Computed values

| Formula | Symmetry | System | Method | CBM depth below vacuum [eV] |
|---|---|---|---|---|
| trigonal ordered AlP$_{0.5}$As$_{0.5}$ (11-20) | P3m1 | 6.0 Å film | r2SCAN | 4.42 |
| CuPt-type In$_{0.5}$Al$_{0.5}$P (11-20) | - | 12.1 Å film | PBE | 4.11 |